First-principles data

Q: What does scalar-relativistic r2SCAN give for an isolated pair of neutral Cr and Y atoms (lowest electronic state found)?
A: The highest occupied orbital energy (2 Å apart) is -3.47 eV and the highest occupied orbital energy (2.2 Å apart) is -3.12 eV.